Computed values

formula  symmetry  case  functional  result
TiHfSrBaO6  Pmmm  ε_[001] = +0.75%, uniaxial  DFT-PBEsol  energy relative to the unstrained structure 0.641 meV per atom; axial stress under uniaxial loading (tensile positive) 2.091 GPa
tetragonal platinum(II) sulfide  -  under biaxial strain of -0.75% in the (001) plane  DFT-PBEsol  energy relative to the unstrained structure 1.023 meV per atom; mean in-plane stress (negative in compression) -1.195 GPa
Ni3Pd  Cmmm  ε_[001] = +1%, uniaxial  MEAM (force field)  energy relative to the unstrained structure 0.751 meV per atom; axial stress under uniaxial loading (tensile positive) 1.939 GPa
double perovskite BYNO  -  under biaxial strain of -0.5% in the (111) plane  RPBE  energy relative to the unstrained structure 0.643 meV per atom; mean in-plane stress (negative in compression) -1.113 GPa